Computed values

At the r²SCAN + SOC level, InZnAsTe (R3m) shows a band gap E$_{g}$ including spin-orbit coupling (r2SCAN) of 0.50 eV.

According to r²SCAN + SOC, CeRbCsBr$_{6}$ (P$\bar{3}$1c) has a band gap E$_{g}$ including spin-orbit coupling (r2SCAN) of 1.36 eV.

According to r²SCAN + SOC, C$_{18}$H$_{14}$N$_{4}$O$_{2}$ (P$\bar{1}$) has a band gap E$_{g}$ including spin-orbit coupling (r2SCAN) of 2.62 eV.

At the r²SCAN + SOC level, RuBa$_{2}$H$_{6}$ (Fm$\bar{3}$m) shows a band gap E$_{g}$ including spin-orbit coupling (r2SCAN) of 2.10 eV.

At the r²SCAN + SOC level, Fr2RbAsF6 (Fm-3m) shows a band gap E$_{g}$ including spin-orbit coupling (r2SCAN) of 4.82 eV.

At the r²SCAN + SOC level, Mg$_{2}$Ca$_{7}$N$_{6}$ (C2/m) shows a band gap E$_{g}$ including spin-orbit coupling (r2SCAN) of 1.65 eV.

At the r²SCAN + SOC level, SnIn$_{5}$Sb$_{3}$Te (P1) shows a band gap E$_{g}$ including spin-orbit coupling (r2SCAN) of 0.00 eV.

At the r²SCAN + SOC level, TlNa$_{3}$At$_{4}$ (Cmmm) shows a band gap E$_{g}$ including spin-orbit coupling (r2SCAN) of 2.47 eV.